Computed values

crystal, space group, system, theory, remark, Arrhenius activation energy of the a-axis mass-transport diffusion coefficient of complete formula units (not a tracer coefficient) at 300 °C [eV], "log10 D_a of whole formula units (D_a in cm²/s, net transport along a, not tracer) at 100 °C", "log10 D_a of whole formula units (D_a in cm²/s, net transport along a, not tracer) at 300 °C", "log10 D_a of whole formula units (D_a in cm²/s, net transport along a, not tracer) at 400 °C"
hafnium monosilicide, #62, Si excess of 0.2 at.%, RPBE + transition-state theory with r²SCAN vibrations, the same calculation in r2SCAN missed its lab check on diffusion in compounds; a lower path may exist, 4.12, -58.4, -39.2, -33.8